First-principles data

- Sc₂InAl₂N₅ (scandium indium aluminum nitride) (space group Imm2, #44), ordered, space group Imm2, 68% unlike pairs: HSE06 (remark: doubtful: it includes the strain energy of another functional's geometry) total energy with respect to the Imm2 configuration with 37% unlike-atom pairs 39.67 meV per atom